{"compound": "Ga2NP", "space_group": "Pmc21", "method": "PET-MAD-S 1.6 (machine-learned potential)", "formation energy per atom [eV per atom]": -0.4}